Formula  Space group  Method  Net magnetic moment [μB/atom]
NaGa3O2F6  P-3m1  r2SCAN0  0.00